DFT results

CH3C(O)2CHC(CH)O adsorbate on Ru(10-11) | r2SCAN+rVV10//rev-vdW-DF2 (remark: the same calculation in rev-vdW-DF2 missed its lab check) | formation energy (against CH4(g), H2O(g) and H2(g)) 4.59 eV